Relaxed structures from a DFT study of Er on Al's site in Ga3AlAs4 (P-43m)

They can include metastable forms and reference structures, such as a clean host or a free molecule. Learned potentials proposed many of the starting structures, and made any amorphous part.

A periodic cell (Al5As24ErGa18), relaxed in r2SCAN:
48
Lattice="-5.6712 -5.6712 5.6712 -5.6712 5.6712 5.6712 -5.6712 0 -11.3425" pbc="T T T"
As -7.062 1.384 -7.115
Er -11.348 -5.632 -5.66
Ga -8.451 -2.78 -5.665
Al -5.644 0.005 -5.697
Ga -8.467 2.781 -5.683
As -7.042 -1.374 -4.251
As -9.924 1.415 -4.252
As -9.784 -4.102 -4.11
Ga -14.143 -0.019 -2.858
Ga -2.879 0.006 -2.885
Ga -11.336 -2.777 -2.786
Ga -5.667 -2.829 -2.832
Ga -8.508 0.002 -2.842
Ga -11.345 2.78 -2.786
As -7.069 -4.233 -1.383
As -9.927 -1.364 -1.377
As -4.243 -1.423 -1.423
As -12.766 1.382 -1.374
As -7.091 1.426 -1.436
As -9.914 4.242 -1.421
Al -5.669 0.009 -0.051
Ga -8.508 -2.814 -0.002
Ga -8.509 2.823 -0.003
Al -11.348 0.008 0.051
As -9.944 -4.231 1.383
As -12.773 -1.424 1.421
As -7.089 -1.364 1.373
As -9.925 1.426 1.433
As -4.246 1.383 1.373
As -7.103 4.24 1.418
Ga -11.351 -2.829 2.829
Ga -5.679 -2.776 2.78
Ga -8.508 0.002 2.838
Ga -5.67 2.782 2.782
Ga -14.135 0.007 2.883
Ga -2.875 -0.023 2.857
As -7.222 -4.107 4.107
As -4.154 4.119 4.143
As -9.97 -1.376 4.248
As -7.09 1.414 4.248
As -4.277 -1.419 4.278
Ga -8.559 -2.784 5.657
Al -11.37 0.001 5.696
Al -5.673 0.01 5.672
Ga -8.552 2.777 5.676
As -7.07 -1.419 7.065
As -9.955 1.382 7.112
As -7.203 4.106 7.204

A periodic cell (Al5As24ErGa18, charge +2), relaxed in r2SCAN with forces of up to 0.17 eV/Å left:
48
Lattice="-5.6712 -5.6712 5.6712 -5.6712 5.6712 5.6712 -5.6712 0 -11.3425" pbc="T T T"
As -9.943 -1.471 -7.062
As -7.147 1.397 -7.089
Ga -8.424 -2.84 -5.703
Al -5.696 -0.013 -5.719
Ga -8.548 2.848 -5.68
Er -11.361 -5.131 -5.647
As -9.934 1.406 -4.27
As -4.317 1.423 -4.342
As -7.057 -1.414 -4.227
As -9.591 -4.063 -3.908
Ga -2.948 -0.108 -2.98
Ga -8.524 -0.003 -2.87
Ga -11.339 2.829 -2.866
Ga -5.677 2.799 -2.86
Ga -11.382 -2.817 -2.751
Ga -14.156 -0.061 -2.837
As -9.912 -1.38 -1.394
As -4.257 -1.438 -1.417
As -12.73 1.384 -1.443
As -7.097 1.397 -1.433
As -9.935 4.208 -1.395
Ga -8.506 -2.829 -0.004
Al -11.346 0.004 0.04
Al -5.666 0.005 -0.035
Ga -8.506 2.782 -0.004
As -12.759 -1.442 1.415
As -7.105 -1.39 1.4
As -1.413 -1.408 1.413
As -9.918 1.402 1.433
As -4.282 1.394 1.44
As -7.084 4.206 1.394
Ga -5.623 -2.824 2.753
Ga -2.865 -0.062 2.833
Ga -8.489 -0.002 2.865
Ga -11.337 2.8 2.854
Ga -5.673 2.839 2.867
Ga -14.065 -0.115 2.971
As -7.407 -4.072 3.907
As -9.963 -1.41 4.222
As -12.699 1.425 4.336
As -7.076 1.405 4.264
Ga -8.588 -2.834 5.682
Al -11.325 -0.02 5.715
Al -5.673 -0.019 5.672
Ga -8.473 2.837 5.667
As -7.072 -1.476 7.061
As -9.872 1.393 7.08
As -9.945 -1.383 9.938

A periodic cell (Al5As24ErGa18, charge +2, atomic moments summing to 1.3 μB), relaxed in r2SCAN with forces of up to 0.13 eV/Å left:
48
Lattice="-5.6712 -5.6712 5.6712 -5.6712 5.6712 5.6712 -5.6712 0 -11.3425" pbc="T T T"
As -9.944 -1.428 -7.068
As -7.08 1.38 -7.095
Er -11.356 -5.417 -5.651
Ga -8.427 -2.784 -5.701
Al -5.644 -0.008 -5.69
Ga -8.496 2.806 -5.677
As -9.921 1.406 -4.256
As -7.041 -1.385 -4.238
As -9.675 -4.037 -4.003
Ga -2.892 -0.08 -2.902
Ga -8.508 -0.004 -2.854
Ga -11.372 -2.779 -2.765
Ga -14.163 -0.02 -2.843
Ga -11.338 2.791 -2.815
Ga -5.673 2.818 -2.839
As -7.075 -4.234 -1.393
As -9.911 -1.369 -1.381
As -4.262 -1.443 -1.415
As -12.755 1.373 -1.4
As -7.093 1.411 -1.431
As -9.926 4.216 -1.406
Ga -8.507 -2.832 -0.005
Al -11.343 0.001 0.047
Al -5.669 0.006 -0.044
Ga -8.506 2.798 -0.003
As -9.939 -4.235 1.388
As -12.756 -1.447 1.413
As -7.105 -1.372 1.38
As -9.921 1.413 1.429
As -4.257 1.381 1.4
As -7.092 4.215 1.404
Ga -5.636 -2.783 2.758
Ga -8.504 -0.005 2.849
Ga -2.856 -0.019 2.841
Ga -11.34 2.818 2.832
Ga -5.674 2.804 2.818
Ga -14.121 -0.082 2.898
As -7.325 -4.045 4.001
As -9.976 -1.382 4.234
As -7.091 1.408 4.25
As -4.21 4.179 4.205
Ga -8.584 -2.783 5.684
Al -11.377 -0.011 5.686
Al -5.675 0.025 5.672
Ga -8.528 2.796 5.667
As -7.074 -1.432 7.065
As -9.938 1.374 7.089
As -7.149 4.153 7.148

A periodic cell (Al5As24ErGa18, charge -2, atomic moments summing to 0.8 μB), relaxed in r2SCAN with forces of up to 0.15 eV/Å left:
48
Lattice="-5.6712 -5.6712 5.6712 -5.6712 5.6712 5.6712 -5.6712 0 -11.3425" pbc="T T T"
As -7.065 1.384 -7.128
As -9.96 -1.426 -7.049
Ga -8.457 -2.795 -5.666
Al -5.652 0.014 -5.705
Ga -8.474 2.795 -5.703
Er -11.367 -5.627 -5.633
As -7.05 -1.359 -4.263
As -9.929 1.422 -4.267
As -9.763 -4.129 -4.104
Ga -14.126 -0.027 -2.868
Ga -2.892 -0.008 -2.904
Ga -11.323 -2.79 -2.803
Ga -5.682 -2.816 -2.837
Ga -8.514 0.012 -2.85
Ga -11.346 2.78 -2.79
As -7.052 -4.23 -1.369
As -9.925 -1.361 -1.379
As -4.252 -1.423 -1.421
As -12.763 1.369 -1.372
As -7.092 1.433 -1.437
As -9.924 4.25 -1.419
Al -5.678 0.009 -0.052
Ga -8.506 -2.813 -0.002
Ga -8.511 2.837 -0.006
Al -11.342 0.002 0.057
As -9.956 -4.232 1.372
As -12.766 -1.431 1.42
As -7.092 -1.36 1.379
As -9.927 1.438 1.434
As -4.248 1.379 1.371
As -7.095 4.24 1.413
Ga -11.335 -2.823 2.833
Ga -5.677 -2.787 2.788
Ga -8.506 0.013 2.841
Ga -5.662 2.79 2.794
Ga -14.113 -0.005 2.899
Ga -2.891 -0.026 2.866
As -7.224 -4.138 4.092
As -9.964 -1.366 4.259
As -7.081 1.415 4.257
Ga -8.542 -2.801 5.646
Al -11.364 0.002 5.703
Al -5.673 0.006 5.672
Ga -8.556 2.772 5.68
As -7.054 -1.43 7.049
As -9.953 1.372 7.123
As -7.214 4.115 7.212
As -9.84 -1.505 9.824

A periodic cell (Al5As24ErGa18, charge -4), relaxed in r2SCAN with forces of up to 0.11 eV/Å left:
48
Lattice="-5.6712 -5.6712 5.6712 -5.6712 5.6712 5.6712 -5.6712 0 -11.3425" pbc="T T T"
As -7.079 1.377 -7.141
Ga -8.473 -2.82 -5.663
Al -5.669 0.02 -5.712
Ga -8.479 2.807 -5.717
Er -11.361 -5.622 -5.617
As -7.071 -1.34 -4.273
As -9.944 1.437 -4.281
As -9.74 -4.166 -4.078
Ga -14.083 -0.045 -2.895
Ga -8.525 0.034 -2.86
Ga -2.915 -0.021 -2.935
Ga -11.315 -2.811 -2.805
Ga -5.708 -2.799 -2.848
Ga -11.354 2.793 -2.798
As -9.92 -1.352 -1.383
As -4.266 -1.423 -1.425
As -12.754 1.359 -1.37
As -7.097 1.441 -1.438
As -9.935 4.259 -1.413
As -7.025 -4.218 -1.34
Al -5.694 0.005 -0.058
Ga -8.511 -2.807 -0.001
Ga -8.512 2.851 -0.009
Al -11.328 0 0.066
As -9.977 -4.229 1.353
As -12.753 -1.437 1.422
As -7.104 -1.35 1.385
As -4.255 1.374 1.367
As -9.93 1.457 1.438
As -7.083 4.243 1.403
As -1.563 -1.53 1.547
Ga -11.316 -2.817 2.843
Ga -5.688 -2.804 2.789
Ga -8.504 0.036 2.846
Ga -5.654 2.796 2.804
Ga -14.072 -0.016 2.934
Ga -2.928 -0.037 2.884
As -7.227 -4.184 4.08
As -9.95 -1.354 4.266
As -4.314 -1.45 4.312
As -7.067 1.421 4.267
Ga -8.524 -2.825 5.634
Al -11.34 0.008 5.714
Al -5.67 0 5.67
Ga -8.56 2.773 5.683
As -7.024 -1.46 7.025
As -9.937 1.361 7.143
As -9.833 -1.464 9.814

A periodic cell (Al5As24ErGa18, charge -3, atomic moments summing to 0.4 μB), relaxed in r2SCAN with forces of up to 0.12 eV/Å left:
48
Lattice="-5.6712 -5.6712 5.6712 -5.6712 5.6712 5.6712 -5.6712 0 -11.3425" pbc="T T T"
As -7.066 1.376 -7.141
As -9.969 -1.414 -7.039
Ga -8.463 -2.794 -5.665
Al -5.664 0.016 -5.715
Ga -8.467 2.8 -5.716
As -7.055 -1.35 -4.263
As -9.933 1.433 -4.276
As -9.75 -4.154 -4.103
Ga -14.117 -0.04 -2.864
Ga -8.522 0.028 -2.856
Ga -2.898 -0.011 -2.911
Ga -11.318 -2.796 -2.813
Ga -5.696 -2.826 -2.845
Ga -11.344 2.788 -2.791
As -9.917 -1.368 -1.382
As -4.259 -1.435 -1.425
As -12.756 1.366 -1.37
As -7.093 1.431 -1.431
As -9.923 4.247 -1.412
As -7.034 -4.223 -1.345
Ga -8.509 -2.826 0.001
Al -5.676 0.002 -0.047
Ga -8.511 2.825 -0.005
Al -11.342 -0.01 0.054
As -9.974 -4.234 1.36
As -12.757 -1.45 1.425
As -7.103 -1.358 1.378
As -9.936 1.44 1.43
As -4.245 1.38 1.365
As -7.092 4.235 1.407
As -1.555 -1.553 1.546
Ga -11.324 -2.84 2.843
Ga -5.67 -2.776 2.782
Ga -8.502 0.029 2.842
Ga -5.653 2.803 2.8
Ga -14.092 -0.004 2.912
Ga -2.901 -0.036 2.866
As -7.229 -4.14 4.077
As -9.965 -1.354 4.253
As -7.073 1.419 4.256
Ga -8.537 -2.788 5.638
Er -5.719 -5.613 5.719
Al -11.349 0.002 5.715
Al -5.676 0.006 5.674
Ga -8.559 2.771 5.681
As -7.05 -1.42 7.048
As -9.944 1.361 7.133
As -9.848 -1.478 9.839

A periodic cell (Al5As24ErGa18, charge -1, atomic moments summing to 0.4 μB), relaxed in r2SCAN:
48
Lattice="-5.6712 -5.6712 5.6712 -5.6712 5.6712 5.6712 -5.6712 0 -11.3425" pbc="T T T"
As -9.95 -1.403 -7.061
As -7.058 1.375 -7.126
Ga -8.455 -2.774 -5.664
Al -5.649 0.007 -5.705
Ga -8.462 2.78 -5.694
As -7.042 -1.367 -4.251
As -9.926 1.419 -4.259
As -9.774 -4.115 -4.112
Ga -2.879 0.004 -2.887
Ga -11.335 -2.777 -2.796
Ga -14.143 -0.027 -2.849
Ga -8.514 0.012 -2.845
Ga -11.346 2.785 -2.788
Ga -5.673 2.83 -2.836
As -7.059 -4.229 -1.37
As -9.923 -1.37 -1.378
As -4.246 -1.434 -1.425
As -12.764 1.381 -1.371
As -7.089 1.424 -1.43
As -9.913 4.237 -1.417
Ga -8.509 -2.825 0
Al -11.352 -0.001 0.047
Al -5.664 0.003 -0.047
Ga -8.508 2.814 -0.001
As -9.956 -4.233 1.377
As -12.769 -1.44 1.422
As -7.095 -1.363 1.372
As -9.932 1.425 1.428
As -4.243 1.384 1.367
As -7.1 4.236 1.414
Ga -5.674 -2.768 2.781
Ga -8.504 0.012 2.839
Ga -11.345 2.833 2.834
Ga -5.663 2.791 2.788
Ga -14.126 0.006 2.886
Ga -2.876 -0.029 2.851
As -7.226 -4.109 4.1
As -9.974 -1.365 4.245
As -7.086 1.415 4.25
As -4.16 4.136 4.159
Er -5.69 -5.621 5.688
Ga -8.555 -2.77 5.651
Al -11.363 0.003 5.705
Al -5.676 0.009 5.671
Ga -8.556 2.774 5.681
As -7.071 -1.403 7.065
As -9.954 1.372 7.122
As -7.205 4.111 7.2

A periodic cell (Al5As24ErGa18, charge +1, atomic moments summing to 0.7 μB), relaxed in r2SCAN with forces of up to 0.11 eV/Å left:
48
Lattice="-5.6712 -5.6712 5.6712 -5.6712 5.6712 5.6712 -5.6712 0 -11.3425" pbc="T T T"
As -9.942 -1.44 -7.069
As -7.107 1.393 -7.105
Ga -8.432 -2.802 -5.692
Al -5.67 0.001 -5.711
Ga -8.514 2.81 -5.683
Er -11.354 -5.366 -5.644
As -9.929 1.403 -4.261
As -7.046 -1.392 -4.242
As -12.806 4.175 -4.203
As -9.661 -4.061 -3.987
Ga -2.915 -0.06 -2.938
Ga -8.513 -0.003 -2.857
Ga -5.676 2.822 -2.858
Ga -11.363 -2.791 -2.767
Ga -14.158 -0.043 -2.842
Ga -11.341 2.794 -2.825
As -7.05 -4.241 -1.36
As -9.92 -1.371 -1.385
As -4.249 -1.432 -1.416
As -12.751 1.382 -1.408
As -7.092 1.414 -1.44
As -9.928 4.219 -1.407
Ga -8.505 -2.819 -0.003
Al -11.345 0.008 0.046
Al -5.668 0.011 -0.045
Ga -8.507 2.798 -0.004
As -9.963 -4.242 1.354
As -12.767 -1.436 1.412
As -7.094 -1.373 1.385
As -9.922 1.414 1.436
As -4.262 1.388 1.408
As -7.091 4.218 1.403
Ga -5.649 -2.795 2.765
Ga -2.864 -0.046 2.84
Ga -11.337 2.824 2.849
Ga -5.673 2.804 2.825
Ga -14.096 -0.065 2.932
Ga -8.5 -0.003 2.853
As -7.331 -4.078 3.992
As -9.97 -1.393 4.237
As -4.226 4.199 4.213
As -7.084 1.404 4.256
Ga -8.579 -2.806 5.673
Al -11.348 -0.006 5.706
Al -5.675 -0.007 5.672
Ga -8.511 2.8 5.672
As -7.079 -1.444 7.067
As -9.914 1.39 7.099

A periodic cell (Al11As48ErGa36), relaxed in r2SCAN:
96
Lattice="5.6712 11.3425 5.6712 5.6712 5.6712 -11.3425 -5.6712 11.3425 -5.6712" pbc="T T T"
As 1.413 15.596 -12.76
Al 0.011 11.346 -11.336
Ga -2.838 14.173 -11.336
Ga 2.838 14.179 -11.345
Al -0.001 17.013 -11.343
Ga 2.836 19.854 -11.337
As 4.255 9.927 -9.927
As 1.425 12.761 -9.926
As -1.417 15.596 -9.929
As 4.257 15.591 -9.925
As 1.417 18.429 -9.928
As 4.256 21.274 -9.925
Ga 0.007 8.501 -8.51
Ga 5.676 8.553 -8.462
Ga 2.837 11.34 -8.506
Ga -0.003 14.17 -8.515
Ga 5.674 14.175 -8.504
Ga 2.841 17.011 -8.512
Ga 5.67 19.851 -8.508
Ga 2.832 22.677 -8.5
Ga 5.659 25.473 -8.462
As 4.253 7.086 -7.089
As 1.414 9.925 -7.088
As -1.418 12.757 -7.089
As 4.251 12.758 -7.089
As 1.423 15.581 -7.108
As 7.09 15.593 -7.085
As 4.258 18.428 -7.093
As 1.412 21.264 -7.085
As 7.064 21.298 -7.098
As 4.244 24.07 -7.053
As 7.085 9.962 -7.05
Al 0.005 5.676 -5.661
Ga 2.827 8.498 -5.674
Er -5.666 11.33 -5.664
Al 0 11.342 -5.672
Ga 8.457 14.126 -5.659
Ga -2.791 14.224 -5.666
Ga 2.834 14.175 -5.673
Al 0.022 17.01 -5.705
Al 5.673 17.011 -5.674
Ga 2.842 19.849 -5.679
Ga 8.467 19.89 -5.68
Al 5.638 11.338 -5.65
As -1.417 9.925 -4.258
As 1.414 12.758 -4.254
As -1.378 15.633 -4.257
As 4.258 15.593 -4.259
As 1.435 18.398 -4.293
As 7.091 18.426 -4.259
As 4.292 21.255 -4.283
As 1.416 7.089 -4.246
As 4.235 9.91 -4.249
As 7.048 12.726 -4.236
As -4.127 12.893 -4.127
As 9.786 15.463 -4.12
Ga 0.012 19.798 -2.885
Ga 2.883 22.676 -2.885
Ga 2.837 5.669 -2.835
Ga -0.002 8.508 -2.834
Ga 5.67 8.503 -2.837
Ga -2.795 11.348 -2.795
Ga 2.83 11.339 -2.831
Ga 0.005 14.183 -2.835
Ga 5.664 14.178 -2.829
Ga -2.833 17.013 -2.833
Ga 2.842 17.006 -2.839
Ga 8.458 17.003 -2.788
As 1.552 21.135 -1.556
As 1.416 4.256 -1.417
As -1.418 7.085 -1.418
As 4.254 7.087 -1.42
As 1.417 9.919 -1.415
As -1.39 12.766 -1.39
As 4.249 12.756 -1.413
As 1.418 15.602 -1.416
As 7.059 15.584 -1.379
As -1.417 18.432 -1.417
As 4.288 18.401 -1.428
Al 0 5.671 0
Ga 2.839 8.503 0.002
Al 0.001 11.331 0.001
Al 5.669 11.34 0.001
Ga 2.834 14.179 -0.002
Al 0 17.016 -0.001
Ga 2.88 19.803 -0.011
As 1.418 7.084 1.418
As 4.257 9.922 1.417
As 1.392 12.763 1.392
As 7.084 12.756 1.419
As 4.243 15.627 1.392
As 1.414 18.433 1.415
Ga 2.797 11.346 2.797
Ga 5.662 14.22 2.795
Ga 2.832 17.016 2.832
As 4.133 12.881 4.133

A periodic cell (Al5As24ErGa18), relaxed in HSE06 with forces of up to 0.16 eV/Å left:
48
Lattice="-5.6712 -5.6712 5.6712 -5.6712 5.6712 5.6712 -5.6712 0 -11.3425" pbc="T T T"
As -7.061 1.386 -7.114
Er -11.35 -5.637 -5.661
Ga -8.45 -2.777 -5.663
Al -5.648 0.005 -5.695
Ga -8.462 2.78 -5.679
As -9.925 1.411 -4.255
As -7.045 -1.374 -4.249
As -9.765 -4.091 -4.093
Ga -14.141 -0.016 -2.861
Ga -2.884 0.004 -2.893
Ga -11.334 -2.775 -2.785
Ga -5.666 -2.829 -2.833
Ga -8.507 0.005 -2.84
Ga -11.343 2.777 -2.783
As -7.066 -4.232 -1.383
As -9.924 -1.367 -1.379
As -4.247 -1.421 -1.424
As -12.767 1.384 -1.374
As -7.088 1.427 -1.434
As -9.916 4.242 -1.418
Ga -8.507 -2.815 -0.002
Al -11.346 0.007 0.046
Al -5.67 0.008 -0.048
Ga -8.509 2.825 -0.003
As -9.947 -4.231 1.38
As -12.768 -1.422 1.421
As -7.091 -1.365 1.376
As -9.926 1.426 1.43
As -4.247 1.386 1.372
As -7.1 4.24 1.413
Ga -11.35 -2.829 2.829
Ga -5.68 -2.774 2.78
Ga -8.509 0.004 2.837
Ga -5.672 2.78 2.782
Ga -14.13 0.004 2.889
Ga -2.877 -0.018 2.86
As -7.243 -4.095 4.089
As -4.133 4.1 4.126
As -9.969 -1.376 4.247
As -4.274 -1.419 4.275
As -7.089 1.411 4.251
Ga -8.561 -2.78 5.656
Al -11.367 0.003 5.694
Al -5.673 0.006 5.671
Ga -8.556 2.776 5.672
As -7.071 -1.418 7.066
As -9.955 1.385 7.111
As -7.222 4.088 7.223

A periodic cell (Al5As24ErGa18, charge +2, net moment 2 μB), relaxed in HSE06 with forces of up to 0.15 eV/Å left:
48
Lattice="-5.6712 -5.6712 5.6712 -5.6712 5.6712 5.6712 -5.6712 0 -11.3425" pbc="T T T"
As -9.945 -1.43 -7.067
As -7.082 1.384 -7.091
Er -11.356 -5.432 -5.652
Ga -8.418 -2.779 -5.708
Al -5.651 -0.013 -5.691
Ga -8.493 2.802 -5.668
As -9.923 1.402 -4.256
As -7.045 -1.388 -4.231
As -9.648 -4.012 -3.979
Ga -2.901 -0.083 -2.911
Ga -11.377 -2.773 -2.758
Ga -14.159 -0.016 -2.849
Ga -8.507 0.001 -2.85
Ga -11.33 2.792 -2.812
Ga -5.679 2.816 -2.834
As -7.066 -4.234 -1.391
As -9.906 -1.372 -1.38
As -4.265 -1.441 -1.415
As -12.753 1.377 -1.406
As -7.092 1.406 -1.425
As -9.923 4.219 -1.403
Ga -8.508 -2.837 -0.004
Al -11.345 0.001 0.042
Al -5.669 0.004 -0.038
Ga -8.507 2.798 -0.002
As -9.949 -4.236 1.386
As -12.751 -1.445 1.414
As -7.111 -1.378 1.381
As -9.923 1.409 1.423
As -4.258 1.384 1.404
As -7.094 4.218 1.4
Ga -5.63 -2.779 2.753
Ga -8.505 0.001 2.846
Ga -2.86 -0.014 2.847
Ga -11.335 2.817 2.829
Ga -5.683 2.801 2.813
Ga -14.113 -0.084 2.906
As -7.356 -4.018 3.976
As -9.973 -1.384 4.227
As -4.186 4.157 4.181
As -7.088 1.403 4.251
Ga -8.594 -2.775 5.691
Al -11.369 -0.015 5.687
Al -5.674 0.021 5.673
Ga -8.529 2.794 5.66
As -7.072 -1.433 7.064
As -9.935 1.379 7.084
As -7.171 4.137 7.17

A periodic cell (Al5As24ErGa18, charge -2, net moment 2 μB), relaxed in HSE06 with forces of up to 0.18 eV/Å left:
48
Lattice="-5.6712 -5.6712 5.6712 -5.6712 5.6712 5.6712 -5.6712 0 -11.3425" pbc="T T T"
As -7.065 1.388 -7.126
Ga -8.458 -2.791 -5.664
Al -5.657 0.012 -5.703
Ga -8.468 2.791 -5.691
Er -11.368 -5.633 -5.636
As -7.048 -1.366 -4.257
As -9.931 1.416 -4.264
As -9.749 -4.115 -4.088
Ga -14.125 -0.021 -2.87
Ga -2.895 -0.005 -2.909
Ga -11.322 -2.786 -2.799
Ga -5.676 -2.819 -2.835
Ga -8.508 0.013 -2.849
Ga -11.344 2.778 -2.788
As -7.052 -4.229 -1.368
As -9.919 -1.362 -1.381
As -4.252 -1.419 -1.424
As -12.763 1.374 -1.372
As -7.09 1.431 -1.433
As -9.923 4.248 -1.415
Ga -8.505 -2.811 -0.002
Al -5.676 0.009 -0.048
Ga -8.511 2.834 -0.005
Al -11.341 0.002 0.051
As -9.958 -4.231 1.367
As -12.762 -1.425 1.424
As -7.094 -1.361 1.379
As -9.928 1.434 1.431
As -4.247 1.384 1.372
As -7.097 4.241 1.409
Ga -11.339 -2.827 2.831
Ga -5.68 -2.785 2.787
Ga -8.508 0.013 2.84
Ga -5.665 2.788 2.791
Ga -14.111 -0.004 2.904
Ga -2.892 -0.02 2.869
As -7.244 -4.121 4.079
As -9.967 -1.369 4.251
As -4.288 -1.425 4.288
As -7.082 1.412 4.255
Ga -8.547 -2.793 5.645
Al -11.36 0.003 5.701
Al -5.675 0.001 5.672
Ga -8.558 2.773 5.674
As -7.058 -1.429 7.054
As -9.951 1.377 7.119
As -7.237 4.096 7.233
As -9.811 -1.533 9.802

A periodic cell (Al5As24ErGa18, charge -4), relaxed in HSE06 with forces of up to 0.16 eV/Å left:
48
Lattice="-5.6712 -5.6712 5.6712 -5.6712 5.6712 5.6712 -5.6712 0 -11.3425" pbc="T T T"
As -7.078 1.382 -7.137
Ga -8.472 -2.812 -5.666
Al -5.672 0.018 -5.71
Ga -8.472 2.807 -5.704
Er -11.371 -5.629 -5.612
As -7.065 -1.351 -4.267
As -9.941 1.43 -4.278
As -9.723 -4.148 -4.069
Ga -14.087 -0.035 -2.89
Ga -8.519 0.029 -2.859
Ga -2.915 -0.017 -2.933
Ga -11.314 -2.808 -2.807
Ga -5.697 -2.805 -2.842
Ga -11.35 2.792 -2.798
As -9.917 -1.357 -1.387
As -4.264 -1.419 -1.425
As -12.754 1.368 -1.371
As -7.096 1.438 -1.436
As -9.932 4.255 -1.411
As -7.029 -4.221 -1.343
Al -5.691 0.006 -0.051
Ga -8.507 -2.805 -0.002
Ga -8.513 2.844 -0.007
Al -11.33 0 0.056
As -9.973 -4.229 1.352
As -12.752 -1.429 1.426
As -7.102 -1.354 1.387
As -9.931 1.448 1.436
As -4.257 1.381 1.372
As -7.091 4.244 1.403
As -1.583 -1.553 1.564
Ga -11.323 -2.821 2.838
Ga -5.682 -2.802 2.786
Ga -8.506 0.031 2.844
Ga -5.66 2.802 2.804
Ga -14.077 -0.016 2.935
Ga -2.924 -0.027 2.882
As -7.244 -4.16 4.066
As -9.954 -1.36 4.258
As -4.309 -1.442 4.303
As -7.071 1.417 4.264
Ga -8.529 -2.818 5.636
Al -11.341 0.004 5.711
Al -5.673 -0.005 5.671
Ga -8.563 2.772 5.675
As -7.033 -1.455 7.034
As -9.936 1.364 7.132
As -9.811 -1.486 9.802

A periodic cell (Al5As24ErGa18, charge -3, net moment 1 μB), relaxed in HSE06 with forces of up to 0.16 eV/Å left:
48
Lattice="-5.6712 -5.6712 5.6712 -5.6712 5.6712 5.6712 -5.6712 0 -11.3425" pbc="T T T"
As -7.071 1.381 -7.135
Ga -8.46 -2.794 -5.666
Al -5.668 0.014 -5.712
Ga -8.463 2.8 -5.7
As -7.056 -1.361 -4.259
As -9.931 1.424 -4.271
As -9.738 -4.137 -4.091
Ga -14.116 -0.032 -2.865
Ga -8.517 0.024 -2.854
Ga -2.897 -0.009 -2.91
Ga -11.318 -2.796 -2.808
Ga -5.689 -2.827 -2.84
Ga -11.339 2.789 -2.79
As -9.918 -1.369 -1.385
As -4.259 -1.427 -1.425
As -12.752 1.372 -1.374
As -7.092 1.43 -1.433
As -9.921 4.247 -1.411
As -7.04 -4.225 -1.35
Ga -8.508 -2.821 0
Al -11.34 -0.006 0.048
Al -5.676 0.006 -0.044
Ga -8.511 2.822 -0.004
As -9.968 -4.235 1.359
As -12.754 -1.439 1.427
As -7.102 -1.357 1.38
As -9.934 1.436 1.432
As -4.249 1.386 1.37
As -7.096 4.238 1.407
As -1.573 -1.571 1.565
Ga -11.328 -2.84 2.837
Ga -5.673 -2.776 2.778
Ga -8.503 0.026 2.843
Ga -5.66 2.805 2.798
Ga -14.096 -0.005 2.912
Ga -2.903 -0.03 2.867
As -7.244 -4.121 4.066
As -9.965 -1.361 4.249
As -4.295 -1.418 4.297
As -7.077 1.417 4.255
Ga -8.542 -2.785 5.64
Er -5.72 -5.622 5.716
Al -11.348 0.002 5.712
Al -5.678 0 5.673
Ga -8.561 2.774 5.674
As -7.054 -1.425 7.054
As -9.942 1.367 7.125
As -9.82 -1.503 9.819

A periodic cell (Al5As24ErGa18, charge -1, net moment 1 μB), relaxed in HSE06 with forces of up to 0.15 eV/Å left:
48
Lattice="-5.6712 -5.6712 5.6712 -5.6712 5.6712 5.6712 -5.6712 0 -11.3425" pbc="T T T"
As -7.062 1.38 -7.122
Ga -8.451 -2.774 -5.665
Al -5.654 0.007 -5.702
Ga -8.459 2.781 -5.686
As -9.925 1.413 -4.257
As -7.045 -1.372 -4.249
As -9.759 -4.102 -4.098
Ga -14.14 -0.024 -2.854
Ga -2.881 0.003 -2.89
Ga -11.332 -2.777 -2.792
Ga -5.673 -2.838 -2.834
Ga -8.51 0.012 -2.843
Ga -11.341 2.783 -2.786
Ga -5.673 2.831 -2.84
As -7.059 -4.23 -1.37
As -9.922 -1.371 -1.38
As -4.248 -1.429 -1.426
As -12.761 1.382 -1.374
As -7.088 1.427 -1.43
As -9.914 4.239 -1.416
Ga -8.509 -2.824 -0.001
Al -11.349 0 0.044
Al -5.666 0.005 -0.045
Ga -8.509 2.815 -0.002
As -9.954 -4.232 1.376
As -12.765 -1.434 1.423
As -7.096 -1.364 1.374
As -9.932 1.427 1.429
As -4.246 1.386 1.37
As -7.1 4.236 1.413
Ga -5.678 -2.767 2.777
Ga -8.506 0.012 2.838
Ga -5.667 2.791 2.786
Ga -14.125 0.005 2.889
Ga -2.88 -0.027 2.855
As -7.244 -4.095 4.085
As -4.139 4.118 4.14
As -9.972 -1.369 4.243
As -7.088 1.412 4.249
As -4.279 -1.408 4.279
Er -5.691 -5.63 5.686
Ga -8.56 -2.769 5.652
Al -11.361 0.003 5.704
Al -5.676 0.006 5.671
Ga -8.557 2.777 5.676
As -7.071 -1.408 7.066
As -9.952 1.377 7.117
As -7.223 4.095 7.22
